Simulation summary

We ran r²SCAN+rVV10 on BaCaSb$_3$ (Pnna) and found that its volume is 32.8 A^3/atom. When Cu (Fm-3m) is measured, the mean surface energy is 1.67 J/m² (near melting point). When copper (Cu) is calculated with r²SCAN, the elongation of the equilibrium crystal habit is 1, the ECS flatness is 1, the proportion of the equilibrium particle surface occupied by the dominant facet type is 52 %, the weighted surface energy of the Wulff shape is 1.686 J/m^2, the ΔE$_f$ (5 nm particle) is 0.152 eV/atom and the sphericity (Wulff construction) is 0.95. We ran r²SCAN+rVV10 on Nb$_3$Sb$_2$Te$_5$ (I$\bar{4}$3m) and found that its volume is 23.9 A^3/atom. We ran r²SCAN+U (on a learned potential's structures, which DFT didn't relax again where its forces were small, with any size correction from that potential's own relaxations) on Mg$_3$NiO$_4$ (Pm$\bar{3}$m) (ion: O, by: vacancy, directions: 3) and found that its migration barrier E$_m$ for 3D O diffusion by the vacancy mechanism is 2.34 eV. We ran derived from a search for surface states (r²SCAN) on AlSnO(BO3) (Pnma) (remark: may differ on a face or cut of like energy) and found that its semilocal E$_g$(surface)/E$_g$(bulk) is 100 %. We ran HSE06 on Pb$_2$STe (R$\bar{3}$m) and found that its hole Fermi surface complexity factor (HSE06) is 1.0, its HSE06 hole effective mass along the lightest direction is 0.06 m₀, its largest eigenvalue of the HSE06 hole effective mass tensor is 0.19 m₀, its min[E$_{VB1}$(k) − E$_{VB2}$(k)] for the top two valence bands near the VBM (HSE06) is 0.66 eV, its assured HSE06 complexity factor for holes is 0.9 and its assured valence-band density of states effective mass at the HSE06 level is 0.08 m₀. We ran r²SCAN+rVV10 on Ge$_4$Se$_3$Te (Pmn2$_1$) and found that its crystallographic density D$_x$ is 5.62 g cm⁻³, its signed distance to the hull of all other phases (positive above) is 69 meV per atom and its cohesive energy of the solid is 3.49 eV/atom. When LaLu$_3$S$_6$ (P2$_1$/m) is calculated with HSE06, the E$_{form}$ is -2.31 eV/atom. When Cu$_2$Ga$_2$SeTe$_3$ (11$\bar{1}$) (C2) is calculated with r²SCAN+rVV10, the semilocal EA is 4.16 eV and the ionization potential (semilocal DFT) is 4.84 eV. When BiO$_4$Sc (101) (P2/c) is calculated with r²SCAN+rVV10, the surface formation energy is 1.27 J/m^2. We ran r²SCAN on Ba$_{24}$Cr$_7$MoO$_{48}$ (Cm) and found that its G is 16 GPa and its modulus of elasticity in tension is 41 GPa. When Al$_2$Hf$_5$N$_3$ (10$\bar{1}$1) (R$\bar{3}$m) is calculated with r²SCAN, the surface formation energy is 2.00 J/m^2. When a neutral lanthanum-site vacancy (VLa) in AgLa$_3$Se$_7$Sn (P6$_3$) is calculated with r²SCAN+rVV10, the vacancy-induced Δμ$_{tot}$ is 0.00 μB. When Bi$_{16}$Mg$_7$O$_{48}$Pt (Fmmm) is calculated with r²SCANh, the E$_{form}$ is -1.28 eV/atom. We ran r²SCAN+rVV10 on MgCd4S5 (I-4m2) and found that its G is 17 GPa and its modulus of elasticity in tension is 46 GPa. Experiment gives NiSi2 (Fm-3m) a work function of 5.03 eV. We ran r²SCAN on fluorite-type nickel disilicide (331) (nonmagnetic calculation) and found that its workfunction is 4.80 eV.